{"compound": "wurtzite GaN", "space_group": "P63mc", "system": "vacancy of Ga, charge 0, spin 3/2, about C3v symmetry, nucleus: N with 3 Ga at 1.92 Å, with the most spin, mean of 4 alike", "method": "r²SCAN on HSE06 geometries", "remark": "in a test radical the isotropic part was over 25% off the all-electron value", "isotropic part of the nitrogen-14 hyperfine tensor [MHz]": 18.1, "dipolar hyperfine coupling T of ¹⁴N (A∥ = A_iso + 2T) [MHz]": 10.2}
{"compound": "β-silicon nitride", "system": "Fe(Si), charge 0, spin 2, about Cs symmetry, nucleus: N with 3 Si at 1.73 to 1.74 Å, 4.45 Å from the atom with the most spin", "method": "PBEsol on HSE06 geometries", "remark": "the ground state is unsure", "isotropic part of the nitrogen-14 hyperfine tensor [MHz]": -0.04, "dipolar hyperfine coupling T of ¹⁴N (A∥ = A_iso + 2T) [MHz]": -0.16, "quadrupolar coupling constant C_Q for nitrogen-14 [MHz]": -2.04, "spin density integrated over the atom's Voronoi cell [electrons]": -0.012}
{"compound": "sinoite (disilicon dinitride oxide)", "system": "H(i)–N(O) center, charge -1, spin 1/2, about Cs symmetry, nucleus: N with 3 Si at 1.70 to 1.77 Å, 1.77 Å from the atom with the most spin, mean of 2 alike", "method": "r²SCAN on HSE06 geometries", "remark": "this charge is never the stable one; in a test radical the isotropic part was over 25% off the all-electron value", "isotropic part of the nitrogen-14 hyperfine tensor [MHz]": 23.8, "dipolar hyperfine coupling T of ¹⁴N (A∥ = A_iso + 2T) [MHz]": 1.28}
{"compound": "wurtzite aluminum nitride", "system": "N(i), charge -2, spin 1/2, about Cs symmetry, nucleus: N with 4 Al at 1.82 to 1.97 Å, 2.46 Å from the atom with the most spin", "method": "PBEsol on HSE06 geometries", "remark": "this charge is never the stable one", "isotropic part of the nitrogen-14 hyperfine tensor [MHz]": 16.4, "dipolar hyperfine coupling T of ¹⁴N (A∥ = A_iso + 2T) [MHz]": 3.24, "quadrupolar coupling constant C_Q for nitrogen-14 [MHz]": -0.58, "spin density integrated over the atom's Voronoi cell [electrons]": 0.067}